Computed values

Compound & Space group & Case & Theory & Energy relative to the unstrained cell [meV/atom] & Uniaxial stress, positive in tension [GPa] \\
\hline
CuSr & R$\bar{3}$m & -2% [0001] uniaxial strain & SevenNet-l3i5 (machine-learned potential) & 1.048 & -0.529 \\